Calculated properties

At the DD-RSH-CAM level, substitutional F on the Te site (F(Te)) in alpha-As2Te3 (site 4i at 0.28 0 0.34) shows a (+1/-1) level relative to the valence band maximum of 0.45 eV and a (+1/-1) level's depth below the conduction band minimum of 0.17 eV.
According to r²SCAN with HSE06 band edges, substitutional C on the P site (C(P)) in CdP2 in I4_122 (remark: further charges may be stable) has a (+1/-1) level relative to the valence band maximum of 0.45 eV and a (+1/-1) level's depth below the conduction band minimum of 0.92 eV.
At the r²SCAN+rVV10 with HSE06 band edges level, Na vacancy in Cs2NaErCl6 in Fm-3m (remark: further charges may be stable; 4f levels left out) shows a (0/-1) level relative to the valence band maximum of 1.70 eV and a (0/-1) level's depth below the conduction band minimum of 5.02 eV.
At the DD-RSH-CAM level, a Tl vacancy defect (Vac(Tl)) in AlTlGeS3 in P2_1/m shows a (0/-1) level relative to the valence band maximum of 0.01 eV and a (0/-1) level's depth below the conduction band minimum of 1.20 eV.
According to r²SCAN+rVV10 with HSE06 band edges, substitutional Li on the Zn site (Li(Zn)) in ZnErCsSe3 in Cmcm (remark: further charges may be stable; 4f levels left out) has a (0/-1) level relative to the valence band maximum of 0.21 eV and a (0/-1) level's depth below the conduction band minimum of 2.84 eV.
According to r²SCAN with HSE06 band edges, substitutional Si on the B site (Si(B)) in MgBa2B6O12 in R-3 has a (+1/-1) level relative to the valence band maximum of 4.34 eV and a (+1/-1) level's depth below the conduction band minimum of 2.85 eV.
At the r²SCAN with HSE06 band edges level, H at an interstitial site (H(i)) in TiCa2O4 in Pnma shows a (+1/-1) level relative to the valence band maximum of 3.84 eV and a (+1/-1) level's depth below the conduction band minimum of 1.99 eV.
At the HSE06 level, a Sr vacancy defect (Vac(Sr)) in Au2Sr4BaO8 in I4/mmm shows a (-1/-2) level relative to the valence band maximum of 0.68 eV and a (-1/-2) level's depth below the conduction band minimum of 2.33 eV.
According to r²SCAN+rVV10 with HSE06 band edges, antisite Mg on the Al sublattice (Mg(Al)) in Al2MgSe4 in R-3m (remark: further charges may be stable) has a (0/-1) level relative to the valence band maximum of 0.59 eV and a (0/-1) level's depth below the conduction band minimum of 1.49 eV.
According to DD-RSH-CAM, Zr on Bi's site in BiSnBS4 in P21 has a (+1/0) level relative to the valence band maximum of 1.56 eV, a (+1/0) level's depth below the conduction band minimum of 0.67 eV, a (0/-1) level relative to the valence band maximum of 1.79 eV, a (0/-1) level's depth below the conduction band minimum of 0.44 eV, a (-1/-2) level relative to the valence band maximum of 1.97 eV and a (-1/-2) level's depth below the conduction band minimum of 0.26 eV.
According to HSE06, C on As's site in MgGeAs2 in I-42d has a (0/-1) level relative to the valence band maximum of 0.03 eV and a (0/-1) level's depth below the conduction band minimum of 1.49 eV.
According to r²SCAN with HSE06 band edges, a Li vacancy defect (Vac(Li)) in RuMg2LiH7 in P6_3/mmc has a (+3/-1) level relative to the valence band maximum of 1.91 eV and a (+3/-1) level's depth below the conduction band minimum of 2.64 eV.